Simulation summary

Crystal	Symmetry	Case	Method	Remark	Result
hafnium monosulfide	P63mc, #186	-	revPBE	-	energy per atom referenced to the P-6m2 structure 475.7 meV/atom
ordered Si0.5Ge0.5	P63/mmc, #194	-	GFN1-xTB (tight binding)	-	density of states N(E) averaged over approximately EF ± 0.2 eV 0.469 states/eV per atom; Fermi velocity averaged over the Fermi surface 6.433 10⁵ m/s; energy per atom referenced to the I-4m2 structure -53.01 meV/atom
Hg2Te3Zn	I-4m2, #119	-	Stillinger-Weber (force field)	-	isotropic shear modulus μ (Hill approximation) 15.85 GPa; Young's modulus E in the Hill approximation 42.62 GPa; second-order elastic constant C11 72.33 GPa; second-order elastic constant C12 29.73 GPa; second-order elastic constant C13 36.44 GPa; second-order elastic constant C33 61.07 GPa
K2CdSe2O6	R-3m	+0.5% biaxial strain in the (0001) plane	HSE06@PBE	-	calculated direct band gap 5.300 eV
Sr2MnNiO6	P4/mmm	-	revPBE	doubtful	net magnetic moment μ 0.26 μB per atom
ordered Hf0.5Ti0.5Si	P21/m, #11	-0.8% uniaxial strain along [100]	GGA-PBE	-	longest Ti–X distance (X = first-shell neighbor) 2.833 Å; average lateral strain 0.184 %
AuSbMo2O8	P2	-	MACE-MPA-0 (machine-learned potential)	-	mean atomic volume 13.9 Å^3/atom
InMgNi2	Fm-3m, #225	on the lattice of MgAg2In	WC	-	net magnetic moment μ 0.00 μB per atom
ordered Sn0.3Ge0.3Si0.4	Imm2, #44	+1.5% uniaxial strain along [010]	DFT-LDA	-	density of states N(E) averaged over approximately EF ± 0.2 eV 0.068 states/eV per atom; E(ε) − E(0) 1.836 meV/atom; longitudinal stress in uniaxial tension (+) or compression (−) 1.555 GPa
AlInO3	Pm-3m, #221	-	GGA-PBEsol	-	mean atomic volume 9.9 Å^3/atom
hcp iridium	P63/mmc, #194	-2% biaxial strain in the (0001) plane	GGA-PBE	-	density of states N(E) averaged over approximately EF ± 0.2 eV 1.193 states/eV per atom; Fermi velocity averaged over the Fermi surface 5.578 10⁵ m/s; mean in-plane stress σ∥ (positive = tensile) -13.27 GPa
silver(I,III) oxide	P21/c, #14	-0.8% biaxial strain in the (001) plane	GGA-PBE	-	lowest Γ-point phonon frequency excluding acoustic modes (imaginary reported as negative) 54.62 cm^-1